{"compound": "ordered Ga0.2Al0.8As0.2Sb0.8", "space_group": "Cm", "method": "MACE-MPA-0 (machine-learned potential)", "formation energy [eV/atom]": -0.21}
{"compound": "Ca2Lu3ScO8", "space_group": "Cm", "method": "DFT-LDA", "remark": "doubtful: it includes the strain energy of another functional's geometry", "formation energy [eV/atom]": -3.74}
{"compound": "Sr2SnIrO6", "space_group": "C2/m", "method": "r2SCAN meta-GGA", "formation energy [eV/atom]": -2.10}
{"compound": "AuCs4H3", "space_group": "Fmmm", "method": "MS0", "remark": "doubtful: it includes the strain energy of another functional's geometry", "formation energy [eV/atom]": -0.24}
{"compound": "MoTaHfS6", "space_group": "R3", "method": "DFT-LDA", "remark": "doubtful", "formation energy [eV/atom]": -1.20}
{"compound": "Ca2Ba2Sb2Se", "space_group": "I4/mmm", "method": "GGA-PBEsol", "formation energy [eV/atom]": -1.29}
{"compound": "Zr4B2SbS", "space_group": "P-6m2", "method": "SevenNet-l3i5 (machine-learned potential)", "formation energy [eV/atom]": -0.97}
{"compound": "Ga4In3SbAs6", "space_group": "R3m", "method": "r2SCAN meta-GGA", "formation energy [eV/atom]": -0.37}